Crystal, Symmetry, Case, Method, Result, experiment
Pb3SSe2, C2/c, -, HSE06, a 7.470 Å; b lattice parameter 12.96 Å; cell parameter along the c axis 7.474 Å; ρ_calc 7.904 g/cm³; mean distance to the closest neighbouring atom 3.013 Å; β angle of the conventional unit cell 109.5 deg, -
S3Sb2, -, ultrathin sheet, r2SCAN, a 3.808 Å; b lattice parameter 11.36 Å; mean distance to the closest neighbouring atom 2.487 Å; thickness t measured between outermost atomic centres 4.777 Å; minimum first-shell distance around S 2.425 Å; maximum distance from S to its first-shell neighbors 2.658 Å, -
ordered Y2Hf1.5Zr1.5O9, Cm, at 7.5 GPa, r2SCAN, a 16.53 Å; b lattice parameter 5.764 Å; cell parameter along the c axis 9.859 Å; ρ_calc 6.377 g/cm³; mean distance to the closest neighbouring atom 2.065 Å; minimum first-shell distance around O 1.974 Å, -
Cd5FeZr6, Immm, -, PBEsol, a 4.815 Å; b lattice parameter 7.043 Å; cell parameter along the c axis 14.17 Å; ρ_calc 8.052 g/cm³; mean distance to the closest neighbouring atom 2.806 Å, -
HfSiC2, R3m, -, r2SCAN, a 3.301 Å; cell parameter along the c axis 66.51 Å; ρ_calc 7.322 g/cm³; mean distance to the closest neighbouring atom 1.981 Å; minimum first-shell distance around Si 1.877 Å; maximum distance from Si to its first-shell neighbors 1.999 Å, -
AgBaCuO4Sr, Pmmm, -, r2SCAN, a 3.547 Å; b lattice parameter 5.762 Å; cell parameter along the c axis 5.860 Å; ρ_calc 6.382 g/cm³; mean distance to the closest neighbouring atom 2.152 Å; minimum first-shell distance around Ag 2.194 Å, -
ordered AgTaSe2.5S0.5, Cm, +2% uniaxial strain along [010], r2SCAN, a 14.64 Å; b lattice parameter 3.586 Å; cell parameter along the c axis 8.090 Å; ρ_calc 7.856 g/cm³; mean distance to the closest neighbouring atom 2.591 Å; minimum first-shell distance around S 2.555 Å, -
In2OY4, P2_1/m, -, r2SCAN, a 6.362 Å; b lattice parameter 6.859 Å; cell parameter along the c axis 9.061 Å; ρ_calc 5.393 g/cm³; mean distance to the closest neighbouring atom 2.474 Å; β angle of the conventional unit cell 110.5 deg, -
AsCoPd, P4/nmm, -, r2SCAN, a 3.683 Å; cell parameter along the c axis 6.066 Å; ρ_calc 9.697 g/cm³; mean distance to the closest neighbouring atom 2.352 Å; minimum pair distance r_min around Pd sites 2.447 Å, -
B3Ta3W, R3m, at 12 GPa, r2SCAN, a 3.166 Å; cell parameter along the c axis 29.84 Å; ρ_calc 14.60 g/cm³; mean distance to the closest neighbouring atom 2.204 Å; minimum first-shell distance around B 2.178 Å; maximum distance from B to its first-shell neighbors 2.451 Å, -
HfTaW6S12Se4, Imm2, -, r2SCAN+D3(BJ), a 3.251 Å; b lattice parameter 50.23 Å; cell parameter along the c axis 5.630 Å; ρ_calc 7.812 g/cm³; mean distance to the closest neighbouring atom 2.457 Å; minimum first-shell distance around Se 2.550 Å, -
MoS5Se3W2Zr, Pm, +0.5% uniaxial strain along [100], r2SCAN+D3(BJ), a 5.782 Å; b lattice parameter 3.290 Å; cell parameter along the c axis 12.61 Å; ρ_calc 6.594 g/cm³; mean distance to the closest neighbouring atom 2.457 Å; minimum first-shell distance around Zr 2.482 Å, -
C2H8MgN2O4Te2, P21/c, at 8 GPa, HSE06+D3, a 7.458 Å; b lattice parameter 9.350 Å; cell parameter along the c axis 6.013 Å; ρ_calc 3.298 g/cm³; mean distance to the closest neighbouring atom 1.176 Å; mean distance between the Te site and its first-shell neighbors 1.982 Å, -
Zn7Cu, Fmmm, -4.5% biaxial strain in the (010) plane, r2SCAN, a 4.976 Å; b lattice parameter 7.906 Å; cell parameter along the c axis 10.64 Å; ρ_calc 8.273 g/cm³; mean distance to the closest neighbouring atom 2.489 Å; minimum first-shell distance around Zn 2.488 Å, -
rutile VO2, P42/mnm, -, r2SCAN, a 4.540 Å; cell parameter along the c axis 2.831 Å; ρ_calc 4.722 g/cm³; mean distance to the closest neighbouring atom 1.910 Å; minimum first-shell distance around V 1.910 Å; maximum distance from V to its first-shell neighbors 1.928 Å, "a = 4.54 Å (rutile, X-ray diffraction), density = 4.65 g/cm³ (tetragonal, theoretical density)"
La2Fe17, R-3m, +2% biaxial strain in the (0001) plane, PBEsol, a 8.523 Å; cell parameter along the c axis 11.93 Å; ρ_calc 8.145 g/cm³; mean distance to the closest neighbouring atom 2.440 Å; minimum first-shell distance around Fe 2.306 Å; maximum distance from Fe to its first-shell neighbors 2.664 Å, -